1. intermetallic Hf₂Zn₃In (space group Fmmm, no. 69): r²SCAN principal component of the electric field gradient at the indium site 7.10 ×10²¹ V/m², ηQ(In) 0.09, magnitude of CQ(In) 133 MHz, highest-frequency In NQR line 22.1 MHz
2. GeLi₂Se₄U (space group P2/m, no. 10): r²SCAN principal component of the electric field gradient at the germanium site 1.33 ×10²¹ V/m², ηQ(Ge) 0.43, magnitude of CQ(Ge) 6.29 MHz, highest-frequency Ge NQR line 1.03 MHz
3. intermetallic TaNb₆W₅ (space group Immm, no. 71): r²SCAN principal component of the electric field gradient at the tantalum site 2.71 ×10²¹ V/m², ηQ(Ta) 0.53, magnitude of CQ(Ta) 208 MHz, highest-frequency Ta NQR line 43.2 MHz
4. silver bismuth telluride Ag₃BiTe₃ (space group R3̄, no. 148): r²SCAN+rVV10 principal component of the electric field gradient at the tellurium site -14.5 ×10²¹ V/m², ηQ(Te) 0.23
5. Li2CaGeBr6 (space group C2/c): r²SCAN+rVV10 principal component of the electric field gradient at the lithium site -0.037 ×10²¹ V/m², ηQ(Li) 0.76, magnitude of CQ(Li) 0.036 MHz, highest-frequency Li NQR line 0.020 MHz, principal component of the electric field gradient at the calcium site 0.47 ×10²¹ V/m², ηQ(Ca) 0.06
6. C₆H₆AgClO₄ (space group Cmcm, no. 63): r²SCAN+rVV10 principal component of the electric field gradient at the silver site -6.51 ×10²¹ V/m², ηQ(Ag) 0.61, principal component of the electric field gradient at the chlorine site -0.22 ×10²¹ V/m², ηQ(Cl) 0.98, magnitude of CQ(Cl) 0.431 MHz, highest-frequency Cl NQR line 0.248 MHz
7. intermetallic YNi₂Ir₃ (space group P6/mmm, no. 191): r²SCAN principal component of the electric field gradient at the yttrium site 3.66 ×10²¹ V/m², ηQ(Y) 0.00, principal component of the electric field gradient at the nickel site -0.45 ×10²¹ V/m², ηQ(Ni) 0.00, magnitude of CQ(Ni) 1.75 MHz, highest-frequency Ni NQR line 0.874 MHz
8. calcium zinc tantalum nitride Ca₄ZnTa₃N₈ (space group R3̄m, no. 166): r²SCAN principal component of the electric field gradient at the zinc site 1.21 ×10²¹ V/m², ηQ(Zn) 0.00, magnitude of CQ(Zn) 3.55 MHz, highest-frequency Zn NQR line 1.07 MHz, principal component of the electric field gradient at the tantalum site 14.3 ×10²¹ V/m², ηQ(Ta) 0.14
9. sodium calcium technetium oxide Na₃Ca₂TcO₆ (space group C2/m, no. 12): r²SCAN principal component of the electric field gradient at the calcium site 2.66 ×10²¹ V/m², ηQ(Ca) 0.19, magnitude of CQ(Ca) 2.62 MHz, highest-frequency Ca NQR line 0.560 MHz, principal component of the electric field gradient at the technetium site -9.70 ×10²¹ V/m², ηQ(Tc) 0.30
10. Co2IrNb4Se12 (space group C2/m): r²SCAN+rVV10 principal component of the electric field gradient at the cobalt site -3.77 ×10²¹ V/m², ηQ(Co) 0.75, magnitude of CQ(Co) 38.3 MHz, highest-frequency Co NQR line 7.72 MHz
11. SrY2Ir9 (space group R-3m): r²SCAN principal component of the electric field gradient at the strontium site 7.27 ×10²¹ V/m², ηQ(Sr) 0.00, magnitude of CQ(Sr) 53.6 MHz, highest-frequency Sr NQR line 8.93 MHz, principal component of the electric field gradient at the yttrium site 3.25 ×10²¹ V/m², ηQ(Y) 0.00
12. intermetallic La₂Co₂Cu (space group Immm, no. 71): r²SCAN principal component of the electric field gradient at the lanthanum site 9.43 ×10²¹ V/m², ηQ(La) 0.53, magnitude of CQ(La) 47.0 MHz, highest-frequency La NQR line 9.77 MHz, principal component of the electric field gradient at the cobalt site -4.39 ×10²¹ V/m², ηQ(Co) 0.00